Formula & Symmetry & Method & Result \\
\hline
Al$_5$Co$_4$Nb & P4/mmm, no. 123 & r²SCAN & resistivity times mean free path along worst axis 19.0 ×10⁻¹⁶ Ω m² \\
RhFeZrSc & P4mm, no. 99 & r²SCAN & resistivity times mean free path along worst axis 22.5 ×10⁻¹⁶ Ω m² \\
NiMg$_2$Ge$_2$ & C2/m, no. 12 & r²SCAN & resistivity times mean free path along worst axis 25.2 ×10⁻¹⁶ Ω m² \\
La$_2$MgCBi & P4/mmm, no. 123 & r2SCAN+rVV10 & resistivity times mean free path along worst axis 27.6 ×10⁻¹⁶ Ω m² \\
Ni4Pd5Pt2 & C2/m & r²SCAN & resistivity times mean free path along worst axis 13.1 ×10⁻¹⁶ Ω m²; spin polarisation of current 38 % \\
Pt$_6$BaSb$_4$ & I-42m, no. 121 & r²SCAN & resistivity times mean free path along worst axis 25.4 ×10⁻¹⁶ Ω m² \\
Y2RhGa & P21/m & r²SCAN & resistivity times mean free path along worst axis 24.8 ×10⁻¹⁶ Ω m² \\
Au$_5$Y$_4$Sr & P4/mmm, no. 123 & r²SCAN & resistivity times mean free path along worst axis 30.4 ×10⁻¹⁶ Ω m² \\
AgCuZr$_2$ & Pmma, no. 51 & r²SCAN & resistivity times mean free path along worst axis 14.9 ×10⁻¹⁶ Ω m² \\
PtCo$_2$Hf$_6$ & Immm, no. 71 & r²SCAN & resistivity times mean free path along worst axis 39.5 ×10⁻¹⁶ Ω m² \\
SnZn$_6$Cu$_6$ & Immm, no. 71 & r²SCAN & resistivity times mean free path along worst axis 16.4 ×10⁻¹⁶ Ω m² \\
In$_3$Zn$_3$Mg$_{10}$ & P-62m, no. 189 & r²SCAN & resistivity times mean free path along worst axis 17.5 ×10⁻¹⁶ Ω m² \\
HfNiPdPt & Pmmm & r²SCAN & resistivity times mean free path along worst axis 61.7 ×10⁻¹⁶ Ω m² \\
Sc4Ag3Au & P4/mmm & r²SCAN & resistivity times mean free path along worst axis 11.8 ×10⁻¹⁶ Ω m² \\
CoSc$_2$As$_2$ & P6$_3$/mmc, no. 194 & r²SCAN & resistivity times mean free path along worst axis 78.7 ×10⁻¹⁶ Ω m² \\
Al$_2$Ga$_5$Zn$_4$ & Immm, no. 71 & r²SCAN & resistivity times mean free path along worst axis 15.3 ×10⁻¹⁶ Ω m² \\